Ni2WCu (space group P4/mmm) was studied in SCAN, where its density of states within about 0.2 eV of the Fermi level equals 0.534 states/eV per atom and its mean Fermi velocity equals 4.337 10⁵ m/s. Within r2SCAN meta-GGA, CuNiCaLa (space group Amm2, No. 38) is found to have a density of states within about 0.2 eV of the Fermi level of 0.722 states/eV per atom, a Drude plasma energy (mean over directions) of 3.608 eV and a resistivity times mean free path, ρλ (mean over directions) of 15.45 10⁻¹⁶ Ω m². Within DFT (PBEsol), SrSiP (space group P4/nmm, No. 129) is found to have a lowest optical phonon at the zone centre (negative if imaginary) of -89.09 cm⁻¹. CuF3 (space group C2/m, No. 12) (-2.4% biaxial strain parallel to (001)) was studied in HSE06+D3(BJ), where its largest spin moment on one atom equals 1.286 μB, its energy relative to the unstrained cell equals 7.477 meV/atom and its mean in-plane stress, positive in tension equals -4.178 GPa.